Calculated properties

At the r2SCAN+rVV10 level, the reaction Ru(EtCp)(dmpd) → C14H19Ru* + H* (by C-H scission; Ru(EtCp)(dmpd) = (2,4-dimethylpentadienyl)(ethylcyclopentadienyl)ruthenium) at a full inhibitor layer of trimethoxy(propyl)silane (bound by Si(nPr)(OMe)3 → SiC6H15O3* + ½ H2; 1.9 per nm²), less one molecule per cell, on bare Ru(0001) (1.57 nm² cell) shows a QTAIM charge of the reacting Ru atom at the transition state of 0.07 e, a QTAIM charge of the reacting C atom at the transition state of -0.25 e and a QTAIM charge of the reacting H atom at the transition state of -0.01 e.